First-principles data

crystal & space group & case & functional & volume [Å³/atom] \\
\hline
LuBiAl$_{2}$O$_{6}$ & P4/mmm, no. 123 & pressurized to 2.5 GPa & PBE & 10.3 \\